Calculated properties

Task: estimate the LAK on r2SCAN geometries result for MgZnO2 (Pmc21) with Cl on 6.25% of the O sites (2.6×10²¹ cm⁻³) (ordered alloy, periodic array of neutral dopants, site beside 2 Mg and 2 Zn, at the undoped r2SCAN lattice, site symmetry m, no spin-orbit coupling) (remark: the same calculation in HSE06 missed its lab check; another form is close in energy, and other methods may prefer it).
Answer: Fermi level position above the VBM 4.559 eV, shift of the absorption edge to higher energy 1.731 eV, optical effective mass of electrons m*_opt 0.598 m0 and bare plasma energy 2.47 eV

Q: What does r²SCAN give for Te-doped Si3Ge (P-4m2, 3.12% of Ge sites substituted, 3.8×10²⁰ cm⁻³) (ordered alloy phase, periodic dopants in the neutral charge state, undoped r2SCAN lattice vectors, spin-orbit effects omitted) (remark: the same calculation in HSE06 missed its lab check; the sampled k-points may miss some valleys)?
A: The Fermi level position above the VBM is 0.837 eV.

Task: estimate the r²SCAN result for Br-substituted CdTe (F-43m, 1.56% Br occupancy on the Te site, 2.3×10²⁰ cm⁻³) (ordered neutral dopants, r2SCAN+rVV10 lattice parameters of the pristine host, spin-orbit coupling neglected) (remark: the same calculation in HSE06 missed its lab check).
Answer: Fermi level position above the VBM 1.920 eV, shift of the absorption edge to higher energy 0.785 eV, optical effective mass of electrons m*_opt 0.283 m0 and bare plasma energy 1.05 eV

Task: estimate the TASK on r2SCAN geometries result for BP (F-43m) with Te on 1.56% of the P sites (6.7×10²⁰ cm⁻³) (periodic array of neutral dopants, at the undoped r2SCAN lattice, no spin-orbit coupling) (remark: the same calculation in HSE06 missed its lab check).
Answer: Fermi level position above the VBM 1.640 eV, optical effective mass of electrons m*_opt 0.353 m0 and bare plasma energy 1.62 eV

Q: What does LAK on r2SCAN geometries give for Cl-doped cubic SrTiO3 (Pm-3m) with 1.23% of the O sites substituted (6.2×10²⁰ cm⁻³) (periodically repeated neutral dopants, lattice constants fixed at the undoped r2SCAN values, no SOC) (remark: the same calculation in HSE06 missed its lab check; forms that distort the whole host were lower)?
A: The Fermi level position above the VBM is 2.664 eV, the optical effective mass of electrons m*_opt is 0.754 m0 and the bare plasma energy is 1.07 eV.

Task: estimate the HSE06 on r2SCAN geometries result for wurtzite CdSe (P63mc) with Cl on 2.78% of the Se sites (4.9×10²⁰ cm⁻³) (periodic array of neutral dopants, at the undoped r2SCAN+rVV10 lattice, no spin-orbit coupling) (remark: this method missed its lab check).
Answer: Fermi level position above the VBM 2.583 eV, shift of the absorption edge to higher energy 1.182 eV, optical effective mass of electrons m*_opt 0.317 m0 and bare plasma energy 1.46 eV

Q: What does r²SCAN give for 2H-CdS (P6₃mc) with In substituting for 1.39% of the Cd, 2.8×10²⁰ cm⁻³ (ordered neutral dopants, r2SCAN+rVV10 lattice parameters of the pristine host, spin-orbit coupling neglected) (remark: the same calculation in HSE06 missed its lab check)?
A: The Fermi level position above the VBM is 2.285 eV, the shift of the absorption edge to higher energy is 0.716 eV, the optical effective mass of electrons m*_opt is 0.313 m0 and the bare plasma energy is 1.11 eV.

Q: What does LAK on r2SCAN geometries give for I-substituted ZnTe (F-43m, 3.12% I occupancy on the Te site, 5.6×10²⁰ cm⁻³) (ordered neutral dopants, r2SCAN+rVV10 lattice parameters of the pristine host, spin-orbit coupling neglected) (remark: the same calculation in HSE06 missed its lab check; the sampled k-points may miss some valleys)?
A: The Fermi level position above the VBM is 2.617 eV, the shift of the absorption edge to higher energy is 0.528 eV, the optical effective mass of electrons m*_opt is 0.263 m0 and the bare plasma energy is 1.71 eV.